* monoclinic ZnCd₂MgSe₄ [Cm]: DFT-PBEsol formation energy from the elements -0.7 eV atom⁻¹
* ScInGaAlO6 [R3], -3% biaxial strain in the (0001) plane: DFT-PBE strain energy 26.54 meV atom⁻¹, mean in-plane stress (negative in compression) -13.31 GPa
* hexagonal Sn₂NiAu [P6̄m2], under biaxial strain of -3.6% in the (0001) plane, other dimensions fixed: DFT-PBE electronic DOS in a window of about ±0.2 eV centered on the Fermi energy 0.360 states/eV per atom, strain energy 37.96 meV atom⁻¹, mean in-plane stress (negative in compression) -9.114 GPa
* rhombohedral Nb₂LiNaO₆ [R3]: DFT-PBEsol conduction-band effective mass 1.19 mₑ
* rhombohedral SbBN₂ [R3m]: DFT (LDA) electronic DOS in a window of about ±0.2 eV centered on the Fermi energy 0.241 states/eV per atom, average Fermi velocity 4.800 10⁵ m/s
* Sn2SSe, sheet, +2.4% uniaxial strain along a shortest lattice vector: SCAN (remark: doubtful) ionization potential (IP) 4.5 eV
* BiSb₃Se₂Te₄, freestanding sheet, -0.5% in-plane biaxial strain: HSE06@PBE ionization potential (IP) 5.2 eV
* orthorhombic FeW [Cmmm]: DFT-PBEsol longest W bond length in the first coordination shell 3.129 Å
* orthorhombic CoCdF₄ [Cmmm], lattice fixed to that of MgCoF₄: PBEsol+U maximum local spin moment 2.755 μB
* orthorhombic Ta₂S₅ [Cmmm]: MACE-MPA-0 (machine-learned potential) cell volume per atom 25 Å³ per atom
* monoclinic Sn₂S₃Se [Cm], +0.75% (100) biaxial strain: PBE+D3(BJ) (remark: doubtful) εs 17
* orthorhombic HAuO₂ [Pmn2₁]: DFT-PBE (remark: doubtful: the cell's symmetry or starting geometry may have kept it from a lower structure) cell volume per atom 10 Å³ per atom
* monoclinic MoTi₃Si₃Ge [Pm], ε_[100] = -1%, uniaxial: DFT-PBEsol (remark: doubtful: it relaxed to a cell whose proportions differ from the given one's by over 8%) electronic DOS in a window of about ±0.2 eV centered on the Fermi energy 0.583 states/eV per atom, strain energy 0.755 meV atom⁻¹, tension-positive uniaxial stress -1.633 GPa
* trigonal MoTaC₂ [P3̄m1]: DFT-PBE lowest optical phonon frequency at Γ (imaginary shown as negative) 138.8 cm-1
* monoclinic ZnCd₄Te₅ [Cm], -0.5% (001) biaxial strain: DFT-PBEsol conduction-band effective mass 0.06 mₑ
* hexagonal Al₅Co₂ [P6₃/mmc], +2.4% (0001) biaxial strain: SCAN electronic DOS in a window of about ±0.4 eV centered on the Fermi energy 0.278 states/eV per atom